## LuRu3B [Pm-3m]
HSE results
energy of formation: -0.4 eV/atom

## Y$_{4}$Ti$_{4}$Sn$_{3}$Ge (yttrium titanium tin germanide) [I4mm]
PET-OMat-S (machine-learned potential) results
energy of formation: -0.6 eV/atom

## Sr$_{4}$GeTeI$_{2}$ [P2/m]
PBEsol+D3(BJ) results
energy of formation: -1.5 eV/atom

## Ga$_{5}$Al$_{3}$As$_{8}$ (gallium aluminum arsenide) [Amm2]
r²SCAN results
energy of formation: -0.5 eV/atom

## HfNbN (hafnium niobium nitride) [Cmmm]
PET-OMAD-S (machine-learned potential) results
energy of formation: -1.2 eV/atom

## Ba$_{2}$SnTe$_{3}$ (barium tin telluride) [P$\bar{3}$m1]
rev-vdW-DF2 results
energy of formation: -1.3 eV/atom

## WTiSiGe$_{3}$ [Amm2]
LAK results
energy of formation: 0.0 eV/atom

## InBi$_{2}$AsTa$_{4}$O$_{16}$ [P1]
GGA-PBEsol results
energy of formation: -2.3 eV/atom

## Ta$_{2}$GeSi$_{3}$ [C2]
HSE results
remark: doubtful: it includes the strain energy of another functional's geometry
energy of formation: -0.4 eV/atom

## ScPtAl intermetallic [P$\bar{6}$2m]
GGA-PBEsol results
energy of formation: -1.1 eV/atom

## AlPS4 [I-4]
DFT-LDA results
energy of formation: -0.7 eV/atom

## Mg$_{3}$Cd$_{2}$ZnO$_{6}$ (magnesium cadmium zinc oxide) [Amm2]
DFT-LDA results
remark: doubtful: it includes the strain energy of another functional's geometry
energy of formation: -2.2 eV/atom

## Rh$_{3}$CuAl$_{4}$ intermetallic [P4/mmm]
SCAN results
remark: doubtful: it includes the strain energy of another functional's geometry
energy of formation: -1.1 eV/atom

## La$_{3}$FeSn intermetallic [P4mm]
r2SCAN+rVV10 results
energy of formation: -0.4 eV/atom

## Ag$_{2}$Cd$_{2}$In$_{2}$TeSe$_{5}$ [P1]
r²SCAN results
energy of formation: -0.6 eV/atom

## TaTiN2 [Cmc21]
PET-OMat-S (machine-learned potential) results
energy of formation: -1.4 eV/atom

## HgZn$_{5}$S$_{3}$Se$_{3}$ [P3m1]
r²SCAN results
energy of formation: -0.8 eV/atom

## TaZr$_{4}$Zn$_{3}$ intermetallic [P4/mmm]
r2SCAN-L results
energy of formation: -0.2 eV/atom

## TaSi [Cmcm]
MS-B86bl results
energy of formation: -0.3 eV/atom

## Cd$_{2}$SnGeAs$_{4}$ [I$\bar{4}$]
GGA-PBEsol results
energy of formation: -0.1 eV/atom

## CsRbH$_{2}$Se$_{2}$ [Pm]
MACE-MPA-0 (machine-learned potential) results
remark: doubtful: it relaxed to a cell whose proportions differ from the given one's by over 8%
energy of formation: -0.7 eV/atom

## In$_{2}$AlGaTe$_{4}$ (indium aluminum gallium telluride) [Cm]
r²SCAN results
energy of formation: -0.4 eV/atom

## Cd$_{5}$HgZn$_{2}$Se$_{8}$ (cadmium mercury zinc selenide) [P3m1]
MS0 results
remark: doubtful: it includes the strain energy of another functional's geometry
energy of formation: -0.6 eV/atom

## Ti$_{2}$Au$_{2}$C (titanium gold carbide) [R$\bar{3}$m]
r²SCAN results
energy of formation: -0.7 eV/atom